First-principles data

* Sn2AlTaO6 (P4/mmm, No. 123): PBE0@PBE calculated smallest direct gap 2.922 eV
* GaAlP2 (P-4m2, No. 115): LDA formation energy -0.50 eV/atom